| Crystal | Symmetry | Case | Functional | Remark | Change in unrelaxed cleavage energy per Ge atom with respect to the pristine crystal [eV] | Rigid-block cohesive strength estimated at the separation of maximum traction in r2SCAN [GPa] | Relative change in peak traction compared with the pure crystal, estimated at the r2SCAN peak opening [%] |
|---|---|---|---|---|---|---|---|
| Ru | P63/mmc | cleavage through a sheet of Ge on Ru sites in the (0001) plane, 3.95 Ge per nm² or 1 per 4 primitive cells of the plane, neutral cell, cut between atomic planes 2.13 Å apart | RPBE on rescaled r²SCAN geometries | not checked against measurements; may be of another magnetic state | -1.49 | 29.6 | -15.1 |